Formula & Space group & Case & Functional & Remark & Result \\
\hline
hexagonal TaSi$_{2}$ & P6$_{2}$22 & V_Ta–F complex, F neighboring 2 Si, incl. Ta vacancy formation, μ_F from HF with H$_{2}$ as product, μ_Ta from pure Ta & r2SCAN & not checked against measurements & dissolution energy neglecting zero-point vibrations 4.73 eV; E$_{sol}$ (with ZPE) 4.67 eV \\
densified amorphous SiO2 & - & one CH4 molecule, at one cell's lowest site, centred 2.91 Å from the nearest atom of the undisturbed glass, closest contact H to O 2.46 Å & r2SCAN on r2SCAN+rVV10 geometries & not checked against measurements; the glass is a bond-switching model & solution energy (relative to the free gas, negative if bound) 0.15 eV \\
a-BN with sp² hybridization & - & one He atom, lowest-energy solute site in one amorphous cell, centred 2.9 Å from the nearest atom of the solute-free host, minimum solute–host separation r(He–B) = 2.90 Å & rev-vdW-DF2 on r2SCAN+rVV10 geometries & not checked against measurements; the glass is a bond-switching model & solution energy (relative to the free gas, negative if bound) -0.04 eV \\
amorphous silicon oxyfluoride (SiOF) whose F atomic fraction is 7% (represented by Si$_{36}$F$_{8}$O$_{68}$) & - & one Ar atom, lowest-energy solute site in one amorphous cell, centred 3.44 Å from the nearest atom of the solute-free host, minimum solute–host separation r(Ar–O) = 3.45 Å & PBE0-D3(BJ) on r2SCAN+rVV10 geometries & not checked against measurements; the glass is a bond-switching model & solution energy (relative to the free gas, negative if bound) -0.23 eV \\
cubic PtAl$_{2}$ & Fm$\bar{3}$m & F interstitial, energetically preferred site, F with 2 Al and 1 Pt neighbors, referenced to F$_{2}$ gas & PBEsol on rescaled r2SCAN geometries & not checked against measurements; a lower, broken-up form of the interstitial isn't counted & dissolution energy neglecting zero-point vibrations -1.47 eV; solution energy with zero-point vibrational energy (ZPVE) evaluated at the r2SCAN level -1.45 eV \\
Ni2Al3 & P-3m1 & interstitial C, most stable site, C next to 1 Ni and 4 Al, C taken from CH4 with release of H2 & PBEsol on rescaled r2SCAN geometries & not checked against measurements & dissolution energy neglecting zero-point vibrations 4.17 eV; solution energy with zero-point vibrational energy (ZPVE) evaluated at the r2SCAN level 3.63 eV \\
cubic NiAl & Pm$\bar{3}$m & Zn-for-Al substitution & r2SCAN & not checked against measurements & solution energy of Zn relative to bulk Zn and bulk Al 0.84 eV \\
hexagonal Ru & P6$_{3}$/mmc & Cl interstitial, Cl at its most stable position, relative to Cl$_{2}$ gas & r2SCAN+rVV10 on rescaled r2SCAN geometries & not checked against measurements; the small cell strains the interstitial, raising its energy & dissolution energy neglecting zero-point vibrations 6.73 eV; solution energy with zero-point vibrational energy (ZPVE) evaluated at the r2SCAN level 6.80 eV \\